First-principles data

When ordered PtSe₀.₅S₀.₅ (space group P4₂) is calculated with B3PW91 (remark: doubtful: it includes the strain energy of another functional's geometry), the mixing energy relative to PtS and PtSe in the P42/m structure is 31.76 meV per atom.